First-principles data

At the r2SCAN ΔSCF on r2SCAN+rVV10 geometries level, an S atom (in ClOS; bonded to O and Cl) of reacted SOCl2 (split into ClOS (on Si) and Cl (on Si)) on Si(111) with a full monolayer of H, one bound to each top Si atom (adsorbate coverage of 0.87 per nm²) (remark: not checked against measurements; other products may be lower) shows a S 2p3/2 initial-state CLS relative to the S bonded to O and 2 Cl in the free SOCl2 molecule of -2.96 eV.